Simulation summary

trigonal C1 Ru1 Ti1 V1 (No. 164), boron-for-carbon substitution (B_C) (next to 6 Ti), 1 in 8 by PET-OMAD-S (machine-learned potential) -> substitution energy 1.6 eV
tetragonal Ag6 In1 Sn1 (No. 123), aluminum-for-tin substitution (Al_Sn), 1 in 4 by PBE (remark: doubtful) -> substitution energy -0.1 eV